ordered Ga<sub>0.875</sub>Al<sub>0.125</sub>As [F-43m], phosphorus interstitial defect (P<sub>i</sub>), alloy with an ordered atomic arrangement
functional: DD-RSH-CAM
remark: a lower state may be missing; this method missed its lab check
highest stable charge state: 1 e
minimum stable charge state: -1 e

Ga3AlP4 [P-43m], C on Al's site, an ordered alloy
functional: HSE06
remark: a further charge may be stable; this method missed its lab check
highest stable charge state: 1 e
minimum stable charge state: -1 e

Bi<sub>3</sub>SbTe<sub>6</sub> [R-3m], nitrogen interstitial defect (N<sub>i</sub>), alloy with an ordered atomic arrangement
functional: r²SCAN+rVV10 with HSE06 band edges
remark: a lower state may be missing; a further charge may be stable; this method missed its lab check
highest stable charge state: 0.00 e
minimum stable charge state: -1 e

anatase TiO<sub>2</sub> [I4<sub>1</sub>/amd], molybdenum replacing titanium (Mo<sub>Ti</sub>)
functional: DD-RSH-CAM
remark: a further charge may be stable
highest stable charge state: 2 e

Aurivillius-phase SrBi<sub>2</sub>Ta<sub>2</sub>O<sub>9</sub> [Cmc2<sub>1</sub>], erbium replacing strontium (Er<sub>Sr</sub>)
functional: HSE06
remark: a further charge may be stable; this method missed its lab check
highest stable charge state: 1 e
minimum stable charge state: 0.00 e

ordered Mg<sub>0.25</sub>Zn<sub>0.75</sub>Se [P-43m], titanium replacing zinc (Ti<sub>Zn</sub>), alloy with an ordered atomic arrangement
functional: DD-RSH-CAM
remark: this method missed its lab check
highest stable charge state: 2 e
minimum stable charge state: 0.00 e

cubic GaP, potassium replacing gallium (K<sub>Ga</sub>)
functional: r²SCAN with HSE06 band edges
remark: a further charge may be stable
highest stable charge state: 0.00 e
minimum stable charge state: -2 e

zinc-blende CdTe [F-43m], ruthenium replacing cadmium (Ru<sub>Cd</sub>)
functional: HSE06
remark: a charge may not be stable
highest stable charge state: 2 e

orthorhombic PbZrO<sub>3</sub>, germanium replacing zirconium (Ge<sub>Zr</sub>)
functional: r²SCAN with HSE06 band edges
remark: the carriers may be the host's own; a charge may not be stable; a further charge may be stable
highest stable charge state: 4 e

In3AlAs4 [P-43m], Au on Al's site, an ordered alloy
functional: r²SCAN+rVV10 with HSE06 band edges
remark: a lower state may be missing; a further charge may be stable
highest stable charge state: 0.00 e

ordered Ge<sub>0.25</sub>Si<sub>0.75</sub> [P-4m2], nickel replacing germanium (Ni<sub>Ge</sub>), alloy with an ordered atomic arrangement
functional: r²SCAN with HSE06 band edges
remark: this method missed its lab check
highest stable charge state: 1 e

cubic Sc<sub>2</sub>O<sub>3</sub> [Ia-3], gallium replacing scandium (Ga<sub>Sc</sub>), Wyckoff 8a site, 6-fold coordinated by O, mean neighbour distance 2.12 Å
functional: HSE06
remark: a lower state may be missing; a further charge may be stable
highest stable charge state: 0.00 e
minimum stable charge state: -2 e

Ge4Se3S [P-1], interstitial P, an ordered alloy
functional: HSE06
remark: a lower state may be missing; a charge may not be stable; a further charge may be stable; this method missed its lab check
highest stable charge state: 3 e

α-As2Te3 [C2/m], Ca on As's site, on the 4i site with 3 Te neighbours at a mean 2.67 Å
functional: DD-RSH-CAM
remark: this method missed its lab check
highest stable charge state: 0.00 e
minimum stable charge state: -1 e

orthorhombic Sb<sub>2</sub>Se<sub>3</sub>, silicon replacing selenium (Si<sub>Se</sub>), substitutional on Wyckoff letter c (multiplicity 4), antimony coordination number 3, mean neighbour distance 2.87 Å
functional: HSE06
remark: a further charge may be stable
highest stable charge state: 4 e
minimum stable charge state: -2 e

ordered inverse spinel Zn<sub>2</sub>SnO<sub>4</sub> [P4<sub>1</sub>22], arsenic replacing oxygen (As<sub>O</sub>), occupying Wyckoff position 8d, a site with 3 Zn and 1 Sn contacts averaging 2.04 Å
functional: r²SCAN with HSE06 band edges
remark: a lower state may be missing; a further charge may be stable; this method missed its lab check
highest stable charge state: 5 e
minimum stable charge state: -1 e